First-principles data

formula & space group & system & functional & result \\
\hline
ScTaCoSi2 & C2/m & +2% biaxial strain in the (010) plane & DFT-r2SCAN & longest center-to-vertex distance in the Sc coordination polyhedron 3.445 Å; strain perpendicular to the (010) plane -1.875 % \\
La2Sc4As2S & Cm & -0.8% (001) biaxial strain & DFT-r2SCAN & longest center-to-vertex distance in the Sc coordination polyhedron 3.039 Å; strain perpendicular to the (001) plane 0.696 % \\
Sn2BiScSe2S3 & Cm & +3.6% biaxial strain in the (001) plane & DFT-HSE06 & longest center-to-vertex distance in the Sc coordination polyhedron 2.977 Å \\
BaScAuTe3 & Cmcm & -0.8% biaxial strain in the (001) plane & DFT-HSE06 & longest center-to-vertex distance in the Sc coordination polyhedron 3.030 Å; strain perpendicular to the (001) plane 0.432 % \\
lutetium scandium tantalum oxide LuScTa2O8 & P2 & +0.75% (100) biaxial strain & DFT-r2SCAN & longest center-to-vertex distance in the Sc coordination polyhedron 2.204 Å; strain perpendicular to the (100) plane -0.750 % \\
Sc2Cu2Al2InSn & Cmmm & +2.25% biaxial strain in the (100) plane & DFT-r2SCAN & longest center-to-vertex distance in the Sc coordination polyhedron 3.005 Å; strain perpendicular to the (100) plane -1.760 % \\
scandium sulfide Sc2S3 & Fddd & +1.2% (001) biaxial strain & DFT-HSE06 & longest center-to-vertex distance in the Sc coordination polyhedron 2.637 Å; strain perpendicular to the (001) plane -0.577 % \\
intermetallic Sc3Ni & Cmcm & -1.5% (001) biaxial strain & DFT-r2SCAN & longest center-to-vertex distance in the Sc coordination polyhedron 2.607 Å; strain perpendicular to the (001) plane 1.400 % \\
scandium sulfide Sc3S4 & C2/m & -1.5% (010) biaxial strain & DFT-r2SCAN & longest center-to-vertex distance in the Sc coordination polyhedron 2.609 Å; strain perpendicular to the (010) plane 0.725 % \\
Ba3Sc2Bi4 & C2/m & +1.5% biaxial strain in the (100) plane & DFT-r2SCAN & longest center-to-vertex distance in the Sc coordination polyhedron 3.027 Å; strain perpendicular to the (100) plane -1.153 % \\
Sc6TeSe & Amm2 & +3% (001) biaxial strain & DFT-r2SCAN & longest center-to-vertex distance in the Sc coordination polyhedron 3.448 Å; strain perpendicular to the (001) plane -1.876 % \\
yttrium scandium indium nitride YScInN3 & Imm2 & [001] axis strained uniaxially by +0.75% & DFT-PBEsol & longest center-to-vertex distance in the Sc coordination polyhedron 2.341 Å; average strain perpendicular to the loading direction -0.174 % \\